Calculated properties

intermetallic NiPtAl₂ [P4/mmm] | PET-OMAD-S (machine-learned potential) (remark: doubtful: the cell and its end members may not have kept one structure) | ΔH_mix relative to NiAl (Pm3̄m) and PtAl (Pm3̄m) 10.94 meV per atom